Zn2GaPN4 (1 0 0) (I-4, tetragonal), film 6.7 angstroms in thickness by HSEsol (remark: doubtful: the cell's symmetry or starting geometry may have kept it from a lower structure) → ionization potential 6.75 eV
Pd3AuBi2Sb6 (R-3) by r²SCAN → lattice constant a 9.484 Å, lattice constant c 11.26 Å